## Cs1 H1 O1 [Pnma, no. 62], (110) surface, thickness t = 9.2 Å
DFT-LDA results
CBM depth below vacuum: 1.2 eV

## S1 Sn1 [Cmc2_1, no. 36], two-dimensional crystal, 3 layers thick
HSE results
CBM depth below vacuum: 3.2 eV
expt.: S1 Sn1 (Pnma): electron affinity 3.65 eV (single crystal, 300 K, XPS and IPES)

## Ba3MgGe2 [Ibam], (010) surface, 15.3 Å film
DFT-LDA results
CBM depth below vacuum: 1.0 eV

## Ga3 In1 N2 Sb2 [R3m, no. 160], (11-20) surface, thickness t = 9.5 Å
HSE results
CBM depth below vacuum: 4.4 eV